Relaxed structures from a DFT study of N on O's site near the interface of SiO2 on Si3N4

They can include metastable forms and reference structures, such as a clean host or a free molecule. Learned potentials proposed many of the starting structures, and made any amorphous part.

A periodic cell (H11N82O74Si97, net moment 1 μB), relaxed in r2SCAN:
264
Lattice="11.3 0 0 0 11.3 0 0.0291 0.0511 25.4063" pbc="T T T"
O 6.3 10.138 0.141
N 1.785 6.455 0.298
Si 6.876 8.62 0.258
Si 3.212 9.73 0.305
O 10.519 10.585 0.319
O 8.997 5.894 0.364
N 10.715 7.86 0.419
Si 9.631 2.239 0.679
O 4.991 5.924 0.801
N 4.191 8.375 0.828
O 11.087 2.931 0.924
N 1.675 9.251 0.869
Si 1.149 1.988 1.046
Si 6.12 4.802 1.084
N 3.773 11.146 1.088
N 8.307 3.09 1.284
Si 3.48 3.815 1.296
Si 5.507 10.912 1.282
Si 10.009 6.613 1.402
N 6.265 1.04 1.612
O 2.555 2.524 1.638
N 5.086 3.509 1.718
N 9.261 0.856 1.824
N 6.631 7.966 1.844
Si 1.542 6.129 1.945
Si 10.621 11.115 1.885
N 11.217 5.506 1.981
Si 7.775 1.59 2.071
N 0.676 0.87 2.222
N 2.721 4.951 2.313
N 7.113 5.278 2.43
Si 5.035 8.42 2.386
Si 1.307 9.181 2.567
Si 5.518 2.157 2.722
Si 8.042 3.888 2.794
N 5.208 10.061 2.806
N 9.156 7.097 2.899
H 10.271 9.036 2.94
N 10.982 9.755 2.851
Si 3.755 11.018 2.884
Si 7.399 6.919 2.957
N 1.49 7.531 3.061
N 7.078 2.546 3.408
Si 10.991 4.607 3.436
H 3.624 6.893 3.48
N 2.383 10.174 3.506
N 4.303 1.265 3.629
N 0.89 3.417 3.728
N 9.501 3.84 3.724
N 4.408 7.488 3.699
Si 0.71 1.687 3.83
Si 2.396 4.235 3.835
H 9.718 1.837 4.08
N 10.466 1.274 4.451
Si 9.666 6.706 4.537
N 11.171 5.984 4.629
N 6.833 7.366 4.59
N 2.43 5.66 4.72
Si 1.352 6.907 4.715
N 1.959 1.13 4.906
N 3.44 3.514 4.987
Si 3.525 1.852 5.107
N 8.45 5.537 5.12
Si 1.893 10.701 5.095
H 7.414 2.449 5.205
Si 5.249 7.198 5.165
Si 9.041 3.999 5.448
N 0.328 10.392 5.67
Si 10.283 0.294 5.78
Si 7.795 6.826 5.931
N 9.276 7.761 5.854
N 8.07 2.693 5.958
Si 3.312 4.975 5.957
N 4.872 5.653 6.026
N 1.856 7.685 6.207
N 3.076 10.128 6.234
N 8.92 10.666 6.275
H 10.887 4.95 6.356
H 5.556 10.665 6.411
N 10.196 4.264 6.64
N 5.07 8.262 6.563
N 4.177 1.522 6.686
Si 3.357 8.508 6.797
Si 9.299 9.068 6.899
Si 4.285 11.117 6.966
N 10.742 0.838 7.312
N 2.278 5.153 7.368
Si 5.797 5.255 7.439
N 7.011 6.536 7.407
Si 0.364 10.624 7.377
Si 7.474 2.472 7.549
N 6.068 3.527 7.651
Si 1.825 6.779 7.739
N 7.702 9.145 7.754
Si 7.986 10.881 7.754
N 6.802 0.854 7.92
Si 6.334 8.12 7.862
N 10.764 9.274 7.954
Si 4.678 2.535 8.091
N 1.637 0.191 8.151
Si 10.26 3.776 8.24
N 0.594 3.14 8.277
N 3.165 7.673 8.325
Si 0.536 1.477 8.414
N 8.932 2.699 8.507
Si 1.962 4.049 8.634
N 4.222 10.827 8.696
N 3.272 3.076 8.888
N 4.904 5.528 8.855
N 0.582 6.938 8.944
Si 5.668 0.356 9.24
N 8.883 11.155 9.196
Si 0.239 8.593 9.307
Si 4.295 7.002 9.447
Si 2.601 10.95 9.441
N 5.617 8.132 9.472
Si 9.406 1.455 9.599
N 10.221 4.842 9.584
H 5.274 4.969 9.617
N 5.103 1.845 9.715
N 1.696 9.532 9.877
N 11.091 1.258 9.978
H 9.364 4.827 10.117
N 1.708 4.817 10.168
Si 0.243 5.725 10.206
N 6.471 10.633 10.303
Si 3.572 2.283 10.425
N 2.419 0.978 10.676
Si 8.056 11.166 10.685
N 10.897 8.675 10.896
Si 5.864 9.127 10.851
N 8.436 1.569 10.993
N 3.858 6.485 11.041
H 8.788 7.038 11.049
Si 0.651 0.853 11.382
Si 2.923 5.01 11.358
Si 1.168 9.203 11.474
N 3.671 3.466 11.719
N 11.159 6.238 11.842
Si 9.966 7.53 11.775
O 7.036 8.73 11.941
N 4.459 9.172 11.916
N 8.704 10.744 12.244
Si 3.758 7.633 12.324
N 0.943 10.668 12.286
N 2.028 8.001 12.408
Si 9.08 1.16 12.505
N 10.781 1.59 12.607
O 2.225 5.4 12.787
O 5.608 4.736 12.943
Si 1.143 6.599 12.94
Si 7.431 9.931 13.012
N 6.083 11.061 13.04
Si 4.529 3.533 13.264
N 9.613 8.151 13.333
Si 4.602 10.246 13.32
H 10.186 8.966 13.533
O 3.256 11.133 13.532
O 5.411 2.239 13.606
O 8.044 1.625 13.693
N 4.649 7.049 13.762
Si 1.695 10.744 13.811
Si 6.004 5.959 13.928
O 7.455 6.744 13.913
Si 6.507 1.139 13.971
Si 0.114 1.887 14.144
O 1.203 3.071 14.188
O 0.826 6.866 14.521
Si 8.412 7.938 14.536
O 0.904 0.557 14.64
O 3.604 3.74 14.629
O 1.517 9.416 14.684
N 7.564 9.437 14.661
N 4.837 9.546 14.905
O 10.263 2.202 15.214
O 6.18 5.158 15.342
Si 4.507 7.917 15.253
Si 2.247 3.285 15.425
O 6.385 0.524 15.485
Si 1.519 8.008 15.462
Si 6.277 10.183 15.643
O 3.039 7.618 15.845
O 9.118 7.768 15.978
O 2.418 1.865 16.251
O 5.628 7.405 16.339
O 1.522 4.357 16.462
Si 6.323 5.974 16.729
Si 10.234 1.998 16.812
O 10.495 5.779 16.831
O 0.791 8.23 16.878
O 8.733 1.571 17.155
Si 9.302 6.785 17.247
O 0.069 0.953 17.27
O 7.821 6.099 17.343
O 6.144 9.951 17.253
Si 1.677 0.887 17.375
Si 0.21 4.663 17.414
O 1.957 10.564 17.481
O 10.587 3.358 17.577
O 5.461 5.151 17.779
Si 1.198 9.244 18.094
O 4.662 2.798 18.368
Si 7.954 1.794 18.545
O 7.255 3.257 18.61
Si 5.82 10.767 18.623
O 6.819 0.702 18.702
O 2.244 1.567 18.739
O 9.673 7.496 18.672
O 11.076 9.705 18.729
O 4.364 0.162 18.761
Si 5.776 3.914 18.755
O 0.594 5.114 18.905
Si 3.812 1.645 19.131
O 2.066 8.373 19.18
Si 9.975 8.841 19.551
O 9.035 1.489 19.699
O 8.548 9.559 19.777
O 6.017 9.831 19.937
O 5.689 4.601 20.211
O 3.804 6.553 20.241
Si 0.722 4.97 20.509
Si 2.473 7.472 20.488
O 3.919 2.117 20.673
O 1.827 3.807 20.729
Si 7.355 9.825 20.859
O 1.287 6.439 20.956
Si 4.797 5.599 21.119
O 10.612 8.752 21.055
Si 8.94 0.985 21.235
O 10.638 4.526 21.292
Si 3.108 3.225 21.523
O 7.644 11.311 21.493
O 10.218 0.068 21.596
O 2.841 8.504 21.688
O 8.907 2.407 22.02
O 3.952 4.531 22.017
O 5.752 6.509 22.031
O 7.251 8.685 22.008
Si 10.827 9.973 22.138
O 1.099 10.301 22.381
Si 10.015 3.523 22.451
O 2.622 2.407 22.804
Si 6.801 7.386 22.893
O 11.236 2.6 22.959
Si 2.169 9.225 22.958
O 8.088 6.462 23.268
O 10.09 9.478 23.488
Si 1.349 2.845 23.667
O 9.329 4.303 23.702
O 1.368 4.518 23.78
O 1.214 8.187 23.77
N 3.547 6.652 23.954
O 3.206 9.835 24.06
Si 8.327 5.346 24.435
N 6.128 7.769 24.417
Si 2.494 5.433 24.529
H 9.529 1.799 24.717
O 1.456 1.787 24.892
O 6.911 4.756 25.018
O 3.358 4.203 25.149
Si 4.692 7.173 25.143
Si 9.959 9.271 25.081
Si 1.063 7.99 25.357
O 8.447 8.891 25.382

A periodic cell (H11N82O74Si97, charge +1), relaxed in HSE06:
264
Lattice="11.3 0 0 0 11.3 0 0.0291 0.0511 25.4063" pbc="T T T"
N 1.943 6.619 0.166
O 6.32 10.112 0.162
O 9.02 5.899 0.342
Si 6.822 8.573 0.269
Si 3.225 9.768 0.336
N 10.725 7.862 0.396
O 10.391 10.535 0.357
Si 9.658 2.228 0.685
O 11.137 2.899 0.841
N 1.652 9.364 0.841
O 5.012 5.886 0.914
Si 1.158 1.915 1.004
N 4.149 8.403 0.956
Si 6.165 4.776 1.15
N 3.832 11.158 1.107
Si 3.591 3.741 1.159
N 8.348 3.098 1.287
Si 5.558 10.912 1.31
O 2.599 2.49 1.412
Si 10.053 6.605 1.378
N 6.326 1.033 1.632
N 5.145 3.483 1.762
Si 1.658 6.136 1.8
N 9.315 0.886 1.86
N 0.014 5.53 1.888
N 6.639 7.954 1.866
Si 10.632 11.092 1.9
Si 7.824 1.601 2.088
N 2.779 4.895 2.132
N 0.702 0.849 2.217
N 7.171 5.27 2.453
Si 5.074 8.458 2.465
Si 1.348 9.196 2.549
Si 5.579 2.142 2.753
Si 8.111 3.891 2.806
N 5.267 10.095 2.842
N 9.206 7.083 2.877
H 10.319 9.011 2.947
N 11.019 9.739 2.862
Si 3.798 11.03 2.902
Si 7.447 6.91 2.97
N 1.573 7.529 2.968
N 7.143 2.546 3.42
Si 11.079 4.631 3.365
H 3.644 6.958 3.532
N 2.423 10.179 3.501
N 4.34 1.271 3.628
N 0.97 3.415 3.618
N 9.588 3.864 3.695
Si 2.485 4.226 3.708
Si 0.75 1.695 3.811
N 4.445 7.527 3.752
H 9.758 1.832 4.061
N 10.516 1.304 4.457
Si 9.726 6.697 4.52
N 2.513 5.655 4.588
N 11.244 5.991 4.562
Si 1.429 6.902 4.627
N 6.884 7.356 4.587
N 1.996 1.138 4.884
N 3.488 3.519 4.913
Si 3.555 1.863 5.097
N 8.515 5.537 5.099
Si 1.927 10.71 5.092
H 7.476 2.477 5.194
Si 5.306 7.193 5.188
Si 9.125 4.006 5.431
N 0.363 10.412 5.666
Si 10.324 0.31 5.778
N 9.331 7.758 5.832
N 8.128 2.719 5.947
Si 3.341 4.979 5.882
Si 7.855 6.822 5.921
N 4.901 5.651 6.006
N 1.934 7.658 6.136
N 3.108 10.132 6.225
H 10.992 4.924 6.338
N 8.962 10.672 6.258
H 5.579 10.672 6.417
N 10.274 4.27 6.621
N 5.119 8.269 6.56
N 4.202 1.536 6.672
Si 3.404 8.508 6.767
Si 9.344 9.074 6.876
Si 4.305 11.129 6.966
N 10.769 0.844 7.317
N 2.301 5.145 7.293
Si 5.824 5.256 7.422
N 7.044 6.533 7.382
Si 0.391 10.632 7.374
Si 7.518 2.485 7.534
N 6.106 3.532 7.634
Si 1.865 6.775 7.686
N 7.742 9.143 7.719
Si 8.018 10.881 7.732
Si 6.375 8.119 7.848
N 6.836 0.863 7.902
N 10.802 9.275 7.935
N 1.669 0.196 8.135
Si 4.72 2.541 8.079
Si 10.308 3.782 8.225
N 0.639 3.143 8.27
N 3.195 7.672 8.29
Si 0.574 1.483 8.412
N 8.975 2.711 8.489
Si 2.007 4.064 8.594
N 4.245 10.839 8.69
N 4.931 5.536 8.835
N 3.314 3.093 8.869
N 0.623 6.943 8.897
Si 5.699 0.362 9.224
N 8.913 11.147 9.172
Si 0.278 8.59 9.285
Si 4.325 7.011 9.425
Si 2.625 10.96 9.43
N 5.651 8.135 9.453
Si 9.441 1.447 9.563
N 10.262 4.861 9.556
H 5.309 4.984 9.596
N 5.128 1.849 9.698
N 1.724 9.537 9.862
N 11.117 1.26 9.964
N 1.76 4.848 10.122
H 9.424 4.808 10.115
Si 0.287 5.742 10.169
N 6.5 10.632 10.283
Si 3.594 2.291 10.402
N 2.435 0.991 10.657
Si 8.085 11.165 10.661
Si 5.901 9.123 10.835
N 10.93 8.663 10.878
N 8.465 1.564 10.952
N 3.9 6.492 11.028
H 8.822 7.017 11.017
Si 2.959 5.022 11.33
Si 0.67 0.859 11.367
Si 1.192 9.206 11.456
N 3.684 3.47 11.704
N 11.202 6.242 11.814
Si 9.991 7.516 11.753
O 7.078 8.729 11.919
N 4.505 9.154 11.909
N 8.725 10.756 12.227
Si 3.786 7.629 12.319
N 0.958 10.675 12.263
N 2.061 8.015 12.397
Si 9.091 1.173 12.471
N 10.796 1.593 12.594
O 2.258 5.411 12.759
Si 1.178 6.61 12.916
O 5.581 4.715 13.032
Si 7.46 9.931 12.991
N 6.107 11.051 13.02
Si 4.494 3.506 13.272
N 9.594 8.114 13.318
Si 4.632 10.232 13.299
H 10.178 8.914 13.542
O 3.282 11.107 13.495
O 8.029 1.662 13.626
O 5.376 2.211 13.6
N 4.638 7.054 13.793
Si 1.719 10.754 13.779
Si 6.514 1.143 13.931
Si 5.959 5.94 14.011
O 7.421 6.704 14.002
Si 0.084 1.873 14.15
O 1.054 3.15 14.302
O 0.855 6.887 14.497
Si 8.396 7.923 14.532
O 0.986 0.607 14.604
O 3.536 3.677 14.618
N 7.572 9.434 14.642
O 1.497 9.447 14.672
N 4.854 9.559 14.896
O 10.179 2.023 15.202
Si 4.501 7.944 15.27
Si 1.516 8.041 15.445
O 6.426 0.537 15.451
Si 2.184 3.323 15.459
O 6.064 5.169 15.458
Si 6.293 10.204 15.613
O 3.03 7.677 15.864
O 9.099 7.797 15.985
O 2.308 1.927 16.334
O 5.593 7.439 16.396
O 1.574 4.465 16.494
Si 10.169 2.016 16.805
O 10.501 5.846 16.84
Si 6.286 6.019 16.811
O 0.774 8.266 16.86
O 8.646 1.771 17.227
Si 9.282 6.818 17.248
O 6.138 10.006 17.235
O 11.27 0.969 17.349
O 7.813 6.116 17.347
Si 1.579 0.924 17.43
O 10.622 3.405 17.441
Si 0.218 4.721 17.38
O 1.879 10.607 17.535
O 5.498 5.275 17.995
Si 1.109 9.274 18.088
O 4.58 2.862 18.369
Si 7.881 1.872 18.63
Si 5.79 10.806 18.599
O 6.77 0.751 18.712
O 9.632 7.499 18.697
O 10.975 9.716 18.705
O 4.333 0.212 18.751
O 2.181 1.582 18.802
O 7.142 3.307 18.866
Si 5.659 3.956 18.884
O 0.537 5.1 18.914
Si 3.76 1.677 19.114
O 1.943 8.398 19.217
Si 9.922 8.844 19.574
O 8.967 1.491 19.752
O 8.478 9.494 19.867
O 5.959 9.862 19.914
O 3.596 6.514 20.349
O 5.313 4.489 20.4
Si 0.604 4.995 20.507
Si 2.298 7.515 20.53
O 3.881 2.18 20.673
O 1.776 3.883 20.77
Si 7.254 9.8 20.889
O 1.121 6.467 20.99
O 10.625 8.8 21.052
Si 4.583 5.629 21.243
Si 8.854 0.967 21.276
O 10.557 4.483 21.286
Si 2.94 3.13 21.533
O 7.573 11.275 21.534
O 10.157 0.091 21.625
O 2.769 8.507 21.727
O 7.038 8.653 22.026
O 8.794 2.393 22.059
Si 10.806 10.01 22.148
O 5.531 6.473 22.18
O 3.65 4.6 22.357
O 1.08 10.394 22.373
Si 9.911 3.505 22.455
O 2.471 2.205 22.727
O 11.127 2.574 22.963
Si 6.643 7.381 22.967
Si 2.138 9.32 22.972
O 7.94 6.464 23.29
O 10.062 9.504 23.484
Si 1.235 2.608 23.683
O 9.268 4.34 23.673
O 1.159 8.3 23.744
O 1.506 4.234 23.934
Si 2.976 4.89 23.991
O 3.225 9.836 24.076
Si 8.285 5.363 24.454
N 5.938 7.734 24.477
N 3.092 6.487 24.629
H 9.503 1.774 24.733
O 1.351 1.522 24.858
O 3.823 3.927 24.944
O 6.896 4.757 25.058
Si 9.892 9.232 25.066
Si 1.06 8.096 25.327
O 8.382 8.745 25.256
Si 4.571 7.145 25.358

A periodic cell (H11N82O74Si97, charge +1), relaxed in HSE06:
264
Lattice="11.3 0 0 0 11.3 0 0.0291 0.0511 25.4063" pbc="T T T"
N 1.905 6.521 0.163
O 6.308 10.137 0.158
O 9.034 5.87 0.339
Si 6.837 8.608 0.265
Si 3.227 9.756 0.33
O 10.437 10.554 0.348
N 10.701 7.865 0.389
Si 9.654 2.252 0.692
O 11.112 2.947 0.922
O 4.985 5.889 0.869
N 1.674 9.278 0.856
Si 1.144 1.969 1.033
N 4.174 8.419 0.972
Si 6.149 4.787 1.113
N 3.804 11.162 1.101
N 8.327 3.107 1.279
Si 3.523 3.786 1.262
Si 5.537 10.932 1.299
Si 10.032 6.612 1.375
N 6.299 1.058 1.611
O 2.568 2.516 1.554
N 5.115 3.496 1.715
N 9.29 0.888 1.847
N 0.026 5.567 1.897
Si 1.652 6.187 1.932
N 6.639 7.975 1.865
Si 10.621 11.113 1.897
Si 7.801 1.614 2.074
N 0.688 0.863 2.215
N 2.764 4.949 2.248
N 7.142 5.283 2.434
Si 5.086 8.489 2.481
Si 1.338 9.216 2.569
Si 5.556 2.163 2.733
Si 8.086 3.905 2.793
N 5.262 10.13 2.843
N 9.191 7.084 2.87
H 10.308 9.023 2.937
N 11.008 9.752 2.853
Si 3.787 11.055 2.898
Si 7.429 6.916 2.965
N 1.575 7.562 3.036
N 7.116 2.565 3.405
Si 11.059 4.641 3.373
N 2.415 10.202 3.5
N 4.326 1.299 3.625
H 3.616 7.027 3.55
N 0.941 3.432 3.666
N 9.565 3.88 3.683
Si 0.739 1.702 3.821
Si 2.445 4.246 3.799
N 4.446 7.553 3.762
H 9.744 1.833 4.063
N 10.502 1.301 4.452
Si 9.707 6.71 4.516
N 11.226 6.009 4.564
N 6.874 7.369 4.585
N 2.487 5.678 4.666
Si 1.406 6.921 4.699
N 1.991 1.15 4.889
N 3.47 3.535 4.964
Si 3.552 1.874 5.109
N 8.498 5.549 5.092
Si 1.926 10.723 5.101
H 7.459 2.485 5.192
Si 5.3 7.208 5.2
Si 9.108 4.017 5.428
N 0.361 10.414 5.663
Si 10.319 0.312 5.779
N 9.323 7.77 5.828
N 8.118 2.725 5.939
Si 3.346 4.997 5.935
Si 7.846 6.835 5.922
N 4.908 5.663 6.019
N 1.911 7.689 6.184
N 3.114 10.14 6.221
H 10.961 4.953 6.345
N 8.959 10.676 6.259
H 5.587 10.678 6.405
N 10.254 4.285 6.62
N 5.118 8.279 6.573
N 4.208 1.539 6.673
Si 3.404 8.524 6.793
Si 9.34 9.081 6.88
Si 4.317 11.134 6.962
N 10.771 0.849 7.311
N 2.307 5.166 7.334
Si 5.835 5.262 7.432
N 7.049 6.543 7.387
Si 0.389 10.636 7.374
Si 7.518 2.487 7.532
N 6.109 3.537 7.634
Si 1.867 6.791 7.727
N 7.743 9.15 7.723
Si 8.019 10.889 7.738
N 6.835 0.868 7.898
Si 6.379 8.127 7.861
N 10.798 9.279 7.935
N 1.67 0.202 8.127
Si 4.721 2.547 8.083
Si 10.305 3.788 8.224
N 0.636 3.151 8.259
N 3.204 7.684 8.311
Si 0.574 1.489 8.408
N 8.975 2.712 8.483
Si 2.002 4.066 8.613
N 4.249 10.842 8.684
N 4.943 5.54 8.843
N 3.313 3.097 8.869
N 0.62 6.953 8.919
Si 5.7 0.367 9.224
N 8.915 11.158 9.173
Si 0.273 8.603 9.292
Si 4.337 7.013 9.437
Si 2.626 10.967 9.426
N 5.661 8.138 9.461
Si 9.443 1.456 9.568
N 10.261 4.862 9.558
H 5.309 4.982 9.605
N 5.129 1.854 9.696
N 1.722 9.547 9.856
N 11.122 1.265 9.959
N 1.75 4.843 10.138
H 9.412 4.83 10.102
Si 0.282 5.744 10.185
N 6.505 10.64 10.278
Si 3.597 2.297 10.405
N 2.438 0.996 10.65
Si 8.088 11.175 10.664
Si 5.905 9.135 10.841
N 10.933 8.677 10.881
N 8.471 1.573 10.956
N 3.898 6.493 11.027
H 8.827 7.035 11.02
Si 2.959 5.023 11.338
Si 0.676 0.861 11.365
Si 1.2 9.212 11.456
N 3.69 3.474 11.702
N 11.2 6.251 11.821
Si 9.996 7.532 11.758
O 7.085 8.742 11.917
N 4.505 9.166 11.901
N 8.733 10.762 12.224
Si 3.792 7.636 12.313
N 0.974 10.679 12.261
N 2.066 8.017 12.388
Si 9.103 1.177 12.475
N 10.809 1.596 12.583
O 2.259 5.417 12.763
Si 1.181 6.617 12.921
O 5.602 4.731 12.971
Si 7.468 9.939 12.993
N 6.115 11.06 13.015
Si 4.525 3.523 13.261
N 9.616 8.143 13.315
Si 4.639 10.241 13.298
H 10.196 8.946 13.533
O 3.29 11.119 13.495
O 8.05 1.655 13.639
O 5.409 2.228 13.585
N 4.66 7.057 13.763
Si 1.73 10.752 13.782
Si 6.527 1.147 13.935
O 7.451 6.733 13.935
Si 5.999 5.954 13.952
Si 0.117 1.881 14.133
O 1.14 3.118 14.239
O 0.863 6.891 14.498
Si 8.416 7.934 14.522
O 0.967 0.587 14.604
O 3.582 3.705 14.614
N 7.585 9.442 14.642
O 1.527 9.438 14.668
N 4.866 9.554 14.884
O 10.229 2.1 15.186
Si 4.524 7.934 15.248
O 6.423 0.536 15.449
Si 2.228 3.302 15.437
O 6.145 5.165 15.375
Si 1.54 8.035 15.448
Si 6.3 10.201 15.614
O 3.056 7.655 15.842
O 9.117 7.779 15.969
O 2.375 1.894 16.284
O 5.632 7.421 16.347
O 1.558 4.407 16.474
Si 6.321 5.992 16.748
Si 10.212 1.997 16.788
O 10.51 5.813 16.819
O 0.81 8.253 16.866
O 8.702 1.644 17.173
Si 9.301 6.796 17.233
O 6.139 9.988 17.228
O 0.036 0.958 17.291
O 7.829 6.103 17.329
Si 1.643 0.907 17.397
Si 0.217 4.686 17.381
O 10.602 3.378 17.484
O 1.926 10.586 17.52
O 5.489 5.201 17.851
Si 1.161 9.259 18.096
O 4.636 2.832 18.38
Si 7.927 1.822 18.564
Si 5.804 10.788 18.6
O 6.805 0.717 18.701
O 7.221 3.277 18.702
O 9.658 7.489 18.672
O 11.025 9.7 18.715
O 4.356 0.195 18.762
O 2.222 1.58 18.76
Si 5.744 3.937 18.802
O 0.555 5.098 18.898
Si 3.792 1.669 19.129
O 2 8.391 19.219
Si 9.949 8.828 19.555
O 9.005 1.478 19.71
O 8.508 9.492 19.834
O 5.985 9.836 19.908
O 5.571 4.574 20.282
O 3.72 6.536 20.266
Si 0.652 4.958 20.493
Si 2.396 7.467 20.5
O 3.886 2.154 20.677
O 1.744 3.792 20.747
Si 7.29 9.795 20.866
O 1.217 6.421 20.966
O 10.622 8.773 21.051
Si 8.882 0.965 21.233
Si 4.685 5.585 21.162
O 10.573 4.502 21.276
Si 3.024 3.21 21.526
O 7.605 11.274 21.503
O 10.182 0.084 21.598
O 2.803 8.451 21.741
O 8.809 2.392 22.016
O 7.1 8.667 22.026
O 3.793 4.556 22.096
O 5.588 6.486 22.132
Si 10.815 9.999 22.121
Si 9.926 3.501 22.416
O 1.094 10.349 22.36
O 2.534 2.346 22.781
O 11.129 2.541 22.923
Si 6.673 7.378 22.928
Si 2.146 9.271 22.956
O 7.978 6.481 23.299
O 10.07 9.52 23.476
Si 1.236 2.697 23.632
O 9.273 4.316 23.657
O 1.135 8.272 23.746
O 1.26 4.383 23.828
O 3.203 9.821 24.081
Si 8.299 5.351 24.43
Si 2.445 5.22 24.466
N 3.15 6.752 24.538
N 5.988 7.764 24.461
H 9.555 1.801 24.735
O 1.368 1.681 24.876
O 6.899 4.764 25.04
O 3.424 4.128 25.083
Si 9.901 9.267 25.052
Si 4.642 7.201 25.348
Si 1.019 8.083 25.318
O 8.4 8.803 25.294
